transition-state theory on r2SCAN+rVV10 predicts that the reaction NH2* + BuCCH → C6H9* + NH3 (BuCCH = 1-hexyne) on NH$_{2}$/NH-terminated amorphous Si$_{3}$N$_{4}$ (4.3 NH$_{2}$/nm², 4.3 NH/nm²) (1.16 nm² supercell, gas pressure 10 Pa) (remark: this method missed its lab check on sticking probabilities; its edge-sharing tetrahedra may be unusually reactive; one patch of a glass that a learned potential made; the slab has a lower form; with estimated vibrations) has a log10 of the prefactor of the reaction from the adsorbed state in s⁻¹ at 250 °C of 12.1 and a log10 of the rate constant from the adsorbed state in s⁻¹ at 250 °C of -7.0.
transition-state theory on r2SCAN+rVV10 gives the reaction SiH3(nBu) → C4H11Si* + H* (by C-H scission; SiH3(nBu) = butylsilane) on clean W(110) surface (1.13 nm² supercell, gas pressure 10 Pa) (remark: this method missed its lab check on sticking probabilities; a lower path may exist; with estimated vibrations) a log10 of the prefactor of the reaction from the adsorbed state in s⁻¹ at 250 °C of 13.2 and a log10 of the rate constant from the adsorbed state in s⁻¹ at 250 °C of 5.9.
transition-state theory on r2SCAN+rVV10 predicts that the reaction [C4H8O]H* + MoO2Cl2 → [C4H8O]MoOCl2(OH)* at a full inhibitor layer of butanal (bound by butanal + H* → C4H9O*; 3.0 per nm²), less one molecule per cell, on hydroxylated m-ZrO$_{2}$($\bar{1}$11) slab carrying 4.5 bridging OH per nm² (1.33 nm² supercell, gas pressure 10 Pa) (remark: not checked against measurements; with estimated vibrations) has a log10 of the prefactor of the reaction from the adsorbed state in s⁻¹ at 400 °C of 13.2 and a log10 of the rate constant from the adsorbed state in s⁻¹ at 400 °C of -3.8.
transition-state theory on r2SCAN+rVV10 predicts that the reaction HfCl4 → HfCl3* + Cl* at a full inhibitor layer of butanethiol (bound by BuSH → C4H9S* + H*; 4.4 per nm²), less one molecule per cell, on clean NiSi(010) (Pnma setting, b the shortest axis) (1.13 nm² supercell, gas pressure 10 Pa) (remark: not checked against measurements; a higher saddle may lie on the way; other bonds change too; the reference layer relaxed to a lower form; the slab has a lower form; with estimated vibrations) has a log10 of the prefactor of the reaction from the adsorbed state in s⁻¹ at 250 °C of 13.1 and a log10 of the rate constant from the adsorbed state in s⁻¹ at 250 °C of 3.8.